Simulation summary

At the HSE06 level, NaCdAs7O18 (R3m, no. 160) shows a calculated Eg of 4.53 eV. According to r²SCAN0, BaPd7ClF15 (Pm, no. 6) has a calculated Eg of 4.44 eV. At the HSE06 level, Ba2Sr2ZrW3O6N6 (Amm2) shows a calculated Eg of 1.81 eV. At the HSE06 level, Li16Zn8Al16Se37S2 (P1, no. 1) shows a calculated Eg of 3.17 eV.